Sc3GaC (Pm-3m) was studied in r2SCAN, where its calculated bandgap equals 0.00 eV. Within isotropic Eliashberg theory in r2SCAN, C₃ScW₂ (P6₃/mmc, no. 194) is found to have a r2SCAN-based critical temperature within the isotropic Migdal–Eliashberg formalism of 10.5 K. Within r2SCAN with the gap of HSE06, with independent particles, AgCaLaS₂Se (Pnma, no. 62) is found to have an imaginary refractive index k of the film at 248 nm of 1.29 and a refractive index n of the film at 248 nm of 2.84. Within r2SCAN, CdGa4ON4 (P3m1) is found to have an E_f of -0.73 eV/atom. CuO₄PbSiTl (Pc, no. 7) was studied in r2SCAN+U, where its E_f equals -1.77 eV/atom. Within r2SCAN, Fe₃Sb (Pm3̄n, no. 223) is found to have a theoretical density of 8.60 g cm⁻³, an energy above the lowest-energy combination of other phases of 107 meV per atom, a cohesion energy of 4.03 eV/atom and a D(EF) of 0.62 per eV per atom. Cu₃NaO₄ (Pm3̄n, no. 223) was studied in r2SCAN (remark: the magnetic order is undecided), where its largest atom-resolved magnetic moment equals 0.27 μ_B, its magnetization equals 0.00 T, its Fermi-level spin polarization magnitude equals 0.00 % and its E(lowest non-FM order) − E(FM) equals -3 meV per magnetic atom. Within PBEsol, harmonic, OsSeTe (P2₁3, no. 198) (element: Te) is found to have a Te RMS thermal displacement per Cartesian direction at 298 K from PBEsol of 0.056 Å. AsCdP (I2₁2₁2₁, no. 24) was studied in r2SCAN, where its volume per atom equals 23.8 A^3/atom. Cr2MoCN2 (P63mc) was studied in r2SCAN, where its volume per atom equals 9.4 A^3/atom. Within r2SCAN, OS₃Zn₄ (P4̄3m, no. 215) is found to have a volume per atom of 17.4 A^3/atom. Within r2SCAN, BiLaTeTh (P4/nmm, no. 129) is found to have an incompressibility of 65 GPa.